Crystal & Space group & Case & Theory & Remark & Result \\
\hline
LaHfNO2 & I212121 & neutral Hf vacancy, 30-atom cell, from the pure elements & GGA-PBEsol & doubtful: the cell isn't fully relaxed & energy of formation 12.62 eV \\
V2GaC & R3m, No. 160 & - & GGA-PBEsol & - & formation energy -0.56 eV atom⁻¹ \\
Sr2La4Sn3O2 & I4/mmm, No. 139 & (101) surface, 9.7 Å thin film & r2SCAN+rVV10 & doubtful: the gap is so narrow that the bands may be crossed or inverted & computed band-gap energy 0.12 eV \\
In4GaAsSb4 & R3m, No. 160 & (11-20) surface, 9.0 Å thin film & GGA-PBEsol & - & surface energy per unit area 0.43 J/m² \\
RhNi2Te6 & P-31m & (10-10) surface, 17.5 Å film & vdW-DF3-opt1 & doubtful: it includes the strain energy of another functional's geometry & surface energy per unit area 0.77 J/m² \\
FeGeO3 clinopyroxene & - & (001) surface, 5.0 Å thin film & r2SCAN+rVV10 & - & computed band-gap energy 0.84 eV \\
Au4Al & P2_13, No. 198 & (001) surface, 3.5 Å thin film & HSE & doubtful & DOS near EF (about ±0.2 eV) 0.241 states/eV per atom \\
In3Al5P6Sb2 & Cm, No. 8 & neutral Vac(In) (site 1 of 3), 48-atom supercell & r²SCAN & - & average nearest-neighbor outward relaxation at the defect site -0.239 Å; maximum host-atom displacement Δr_max 0.315 Å \\